Simulation summary

[r2SCAN+U] BaFeRhO6 [P312], at 600 K: median mean free path of heat carriers = 7.2 nm, v_median of heat-carrying phonons = 2.7 km/s, median heat-carrier lifetime = 3.4 ps
[r2SCAN+rVV10] MnPSe4 [C2/m, monoclinic], at 600 K: median mean free path of heat carriers = 18 nm, v_median of heat-carrying phonons = 2.5 km/s, median heat-carrier lifetime = 6.5 ps
[DFT (r2SCAN)] SrRuIrO6 [P312, trigonal], at 600 K: median mean free path of heat carriers = 11 nm, v_median of heat-carrying phonons = 2.3 km/s, median heat-carrier lifetime = 4.6 ps
[DFT (r2SCAN)] BaCaAlF7 [P2/c], at 300 K: median mean free path of heat carriers = 14 nm, v_median of heat-carrying phonons = 2.3 km/s, median heat-carrier lifetime = 5.3 ps
[DFT (r2SCAN)] AgZn3(CO3)4 [C2, monoclinic], at 600 K: median mean free path of heat carriers = 7.6 nm, v_median of heat-carrying phonons = 2.8 km/s, median heat-carrier lifetime = 2.3 ps
[r2SCAN+rVV10] ZnIn2Te4 [I-4], at 300 K: median mean free path of heat carriers = 67 nm, v_median of heat-carrying phonons = 1.5 km/s, median heat-carrier lifetime = 42 ps
[DFT (r2SCAN)] Ga5P3Se2S [Pmm2], at 300 K: median mean free path of heat carriers = 160 nm, v_median of heat-carrying phonons = 2.4 km/s, median heat-carrier lifetime = 66 ps
[DFT (r2SCAN)] SrCaTi2N4 [P4mm, tetragonal], at 300 K: median mean free path of heat carriers = 4.9 nm, v_median of heat-carrying phonons = 3.4 km/s, median heat-carrier lifetime = 1.7 ps